First-principles data

compound & case & functional & remark & ⁶⁹Ga isotropic hyperfine coupling [MHz] & axial hyperfine coupling constant b of ⁶⁹Ga (with A∥ = a + 2b) [MHz] \\
\hline
alpha-GaN & point defect Ni$_{Ga}$, charge -1, spin 1, about C1 symmetry, nucleus: Ga with 4 N at 1.90 to 1.96 Å, 3.21 Å from the atom with the most spin & DD-PBE0 on HSE06 geometries & the isotropic part lacks core polarization & -10.3 & 0.64 \\